Calculated properties

Formula  System  Functional  Remark  Result
adsorbed CH3N on N/Ti-terminated TiN(100)  -  rev-vdW-DF2  -  shortest bond from adsorbate N to surface Ti 1.72 Å; C-H bond length within the adsorbate 1.11 Å; C-N bond length within the adsorbate 1.42 Å
NH3 on unpassivated C54-TiSi2(001)  molecular adsorption, coverage 0.64 nm⁻²  r2SCAN+rVV10  the thin slab distorts; the surface is metastable, as it has a lower form  shortest bond from adsorbate N to surface Ti 2.24 Å; largest change in N-H bond length on adsorption 0.003 Å
tBuNH2 adsorbed on bare anatase TiO2(101)  molecular adsorption, coverage 0.86 nm⁻²  r2SCAN+rVV10  -  shortest bond from adsorbate N to surface Ti 2.28 Å; shortest hydrogen bond (N-H···O, from the adsorbate's H to the acceptor) 2.29 Å; largest change in C-N bond length on adsorption 0.022 Å
N2 adsorbed on bare Ti(0001)  coverage 0.84 per nm², intact  r2SCAN+rVV10  the slab's magnetism is unchecked; the slab's magnetism is probably much exaggerated  shortest bond from adsorbate N to surface Ti 1.94 Å; largest change in N-N bond length on adsorption 0.246 Å